Simulation summary

Calculations on AuCu3-type PrSn3 with PBE yield a mass density of 7.45 g cm⁻³ and a D(EF) of 0.66 per eV per atom.

Calculations on Fe2GeMnO6 (R3) with r2SCAN+U yield a mass density of 5.46 g cm⁻³ and a decomposition energy (negative if stable) of 36 meV atom⁻¹.

With r²SCAN, we obtain for C2Cs3N2Na (P-3m1) a mass density of 2.42 g cm⁻³, a decomposition energy (negative if stable) of 165 meV atom⁻¹ and a cohesive energy of 3.69 eV atom⁻¹.

With r2SCAN+rVV10, we obtain for BeCs2Se4Zn2 (C222) a mass density of 4.92 g cm⁻³, a decomposition energy (negative if stable) of 18 meV atom⁻¹ and a cohesive energy of 3.28 eV atom⁻¹.

Calculations on AgInS2 (P3m1) with r2SCAN+rVV10 yield a mass density of 5.58 g cm⁻³ and a cohesive energy of 3.54 eV atom⁻¹. In experiments on AgInS2 (chalcopyrite, I-42d), the density is 5 g/cm³ (low-temperature form).

Calculations on Be2CaIr4Zn2 (I4/mmm) with r²SCAN yield a mass density of 12.16 g cm⁻³, a cohesive energy of 4.88 eV atom⁻¹ and a D(EF) of 0.767 per eV per atom.

With r²SCAN, we obtain for Bi2CdMg2 (R3m) a mass density of 5.98 g cm⁻³, a cohesive energy of 1.95 eV atom⁻¹ and a D(EF) of 0.096 per eV per atom.

With r²SCAN, we obtain for Li3B2O4F (Ibam) a mass density of 2.32 g cm⁻³ and a cohesive energy of 5.57 eV atom⁻¹.

With r2SCAN+D4, we obtain for C8H8S3 (P1) a mass density of 1.44 g cm⁻³ and a decomposition energy (negative if stable) of 156 meV atom⁻¹.

With PBE, we obtain for CoPW (P-62m) a mass density of 12.35 g cm⁻³, a decomposition energy (negative if stable) of 2 meV atom⁻¹, a cohesive energy of 6.08 eV atom⁻¹ and a D(EF) of 0.71 per eV per atom.

With r²SCAN, we obtain for CaGeLi2O4 (I-42m) a mass density of 3.66 g cm⁻³, a decomposition energy (negative if stable) of -15 meV atom⁻¹ and a cohesive energy of 5.01 eV atom⁻¹.

Calculations on B12Sc (Fm-3m) with r²SCAN yield a mass density of 2.86 g cm⁻³, a decomposition energy (negative if stable) of -18 meV atom⁻¹, a cohesive energy of 6.25 eV atom⁻¹ and a D(EF) of 0.08 per eV per atom. When it is measured, the density is 2.836 g/cm³ (cubic, X-ray density).

With PBE, we obtain for AuLiO2 (C2/m) a mass density of 8.28 g cm⁻³, a decomposition energy (negative if stable) of 78 meV atom⁻¹ and a cohesive energy of 3.56 eV atom⁻¹.

With r2SCAN+rVV10, we obtain for RbSb (P2_1/c) a mass density of 4.16 g cm⁻³, a decomposition energy (negative if stable) of -44 meV atom⁻¹ and a cohesive energy of 2.38 eV atom⁻¹. As measured, RbSb (phase not stated) has a density of 4.08 g/cm³ (X-ray).

Calculations on alpha-MnS (Fm-3m) with r²SCAN yield a mass density of 4.18 g cm⁻³ and a cohesive energy of 4.17 eV atom⁻¹. Measurements on MnS (Fm-3m) find a density of 3.99 g/cm³ (α, pycnometry) and a cohesive energy of 182.6 kcal/mol (NaCl type).

Calculations on N6O3U7Yb2 (I4/mmm) with r²SCAN yield a mass density of 13.71 g cm⁻³, a decomposition energy (negative if stable) of 43 meV atom⁻¹, a cohesive energy of 6.40 eV atom⁻¹ and a D(EF) of 0.73 per eV per atom.

With r²SCAN, we obtain for Ba3Nb2O8 (R-3) a mass density of 5.31 g cm⁻³ and a cohesive energy of 6.37 eV atom⁻¹.

Calculations on Cu4ZnZr (F-43m) with r²SCAN yield a mass density of 8.39 g cm⁻³, a cohesive energy of 3.97 eV atom⁻¹ and a D(EF) of 0.18 per eV per atom.

Calculations on MgSb2Sr2 (Cmc2_1) (spin-restricted) with PBE yield a mass density of 4.25 g cm⁻³ and a cohesive energy of 2.96 eV atom⁻¹.

With r²SCAN, we obtain for BaGe (Cmcm) a mass density of 5.27 g cm⁻³, a decomposition energy (negative if stable) of -30 meV atom⁻¹, a cohesive energy of 3.67 eV atom⁻¹ and a D(EF) of 0.23 per eV per atom.

Calculations on AuCsI2 (I4/mcm) with PBE yield a mass density of 4.80 g cm⁻³, a decomposition energy (negative if stable) of -12 meV atom⁻¹ and a cohesive energy of 2.46 eV atom⁻¹.

With PBE, we obtain for AgBiOS (P4/nmm) a mass density of 8.29 g cm⁻³, a decomposition energy (negative if stable) of 25 meV atom⁻¹ and a cohesive energy of 3.42 eV atom⁻¹.

With r2SCAN+U, we obtain for FeLi2MnO4 (C2/c) a mass density of 4.27 g cm⁻³ and a decomposition energy (negative if stable) of 30 meV atom⁻¹.

With r2SCAN+rVV10, we obtain for MnO8Re2 (P-3m1) a mass density of 5.32 g cm⁻³, a decomposition energy (negative if stable) of 20 meV atom⁻¹ and a cohesive energy of 5.68 eV atom⁻¹. Experimentally, MnO8Re2 (phase not stated) has a density of 5.12 g/cm³.